First-principles data

monoclinic Cd2 Mg1 Te4 Zn1 (010) surface (space group Cm, No. 8), 9.2 Å thick layer; PW91; valence band maximum below the vacuum level: 5.47 eV
Mo1 Nb1 Re1 S6, 2D form; HSE06; valence band maximum below the vacuum level: 6.12 eV
pyrite-type ruthenium diselenide (001) surface, 5.9 Å thick layer; PBEsol; valence band maximum below the vacuum level: 4.88 eV
monoclinic Al1 As2 In2 P1 (010) surface (space group Cm, No. 8), 6.3 Å thick layer; PBEsol+D3(BJ); valence band maximum below the vacuum level: 5.17 eV
Bi1 S1 Sb1 Te2, 2D form; HSEsol (remark: doubtful); valence band maximum below the vacuum level: 5.19 eV
monoclinic Ge1 Sb4 Sn1 Te8 (space group C2/m, No. 12), 2D form, 2-layer; rev-vdW-DF2; valence band maximum below the vacuum level: 4.81 eV
tetragonal Pb1 Se2 Sn1 (100) surface (space group P4/nmm, No. 129), 6.5 Å thick layer; PBE; valence band maximum below the vacuum level: 4.50 eV
ZrO₂ (zirconium dioxide), thin (100)-oriented layer, thickness ≈ 8 Å, Se substituted for the outermost O; HSE06@PBE; valence band maximum below the vacuum level: 6.93 eV
rhombohedral YAlO₃ (yttrium orthoaluminate) (space group R3̄c, No. 167), (112̄0) slab, 7.9 Å thick layer; PBEsol; valence band maximum below the vacuum level: 6.50 eV
InN (indium nitride), (112̄0) slab, 7.0 Å thick layer; PBE; valence band maximum below the vacuum level: 5.26 eV
ordered MoSe₁.₂₅S₀.₇₅, 2D form; PBE (remark: doubtful); valence band maximum below the vacuum level: 5.39 eV
1T-HfS2 (space group P-3m1), sheet, 2 layers; HSE06@PBE; valence band maximum below the vacuum level: 6.92 eV